First-principles data

Co2AlGa2 [P-3m1] by DFT-LDA -> E_form -0.41 eV/atom
ScCu5 [F-43m] by PET-MAD-S 1.6 (machine-learned potential) -> E_form -0.18 eV/atom
SrCaMgPAs [Cmc21] by PBEsol+D3(BJ) (remark: doubtful: it includes the strain energy of another functional's geometry) -> E_form -1.16 eV/atom
K6AsBi [P-6m2] by DFT-LDA (remark: doubtful: it includes the strain energy of another functional's geometry) -> E_form -0.38 eV/atom
FeNiHf2O6 [R3] by r2SCAN meta-GGA (remark: doubtful: two programs disagree under PBEsol) -> E_form -2.71 eV/atom
LiVPb2O6 [R3] by MS-B86bl (remark: doubtful: it includes the strain energy of another functional's geometry) -> E_form -1.45 eV/atom
Cd4MgS4Te [Imm2] by PET-OMAD-S (machine-learned potential) -> E_form -0.72 eV/atom
BaAg2Sn3 [P6/mmm] by HSE06 hybrid DFT -> E_form -0.31 eV/atom
C8H7SbO2 [P2_1] by HSE06+D3(BJ) (remark: doubtful: it includes the strain energy of another functional's geometry) -> E_form -0.04 eV/atom
Au5Zn4Sn [P4/mmm] by HSE06 hybrid DFT (remark: doubtful: it includes the strain energy of another functional's geometry) -> E_form -0.18 eV/atom
Ge3Si2C [P3m1] by HSE06 hybrid DFT (remark: doubtful: it includes the strain energy of another functional's geometry) -> E_form 0.42 eV/atom
Sc4ZrTaCo6 [I4/mmm] by HSE06 hybrid DFT -> E_form -0.48 eV/atom
WNi2 [I4/mmm] by DFT-LDA -> E_form -0.06 eV/atom
Ag2SnGeSi2P6 [P1], P1 ordering, 57% unlike pairs by PET-MAD-S 1.6 (machine-learned potential) -> E_form -0.07 eV/atom
GeSi7 [R-3m] by vdW-DF2 (remark: doubtful: it includes the strain energy of another functional's geometry) -> E_form 0.04 eV/atom
Fe2AgIn3 [P4/mmm] by HSE06 hybrid DFT (remark: doubtful: it relaxed to a cell whose proportions differ from the given one's by over 8%) -> E_form 0.17 eV/atom